DFT results

| Compound | Space group | System | Functional | Remark | Effective mass of electrons [m₀] |
|---|---|---|---|---|---|
| HHgLiSe | R-3m, #166 | - | r2SCAN+rVV10 | - | 0.15 |
| C3H3BrN2S3 | P21/m, #11 | under biaxial strain of -1.5% in the (001) plane | r2SCAN+D3(BJ) | doubtful | 3.56 |
| Br2Cl4KMgSb | C2, #5 | - | HSE06 | - | 1.16 |
| Ba2Bi2Cd | Cmc21, #36 | - | r2SCAN | - | 0.07 |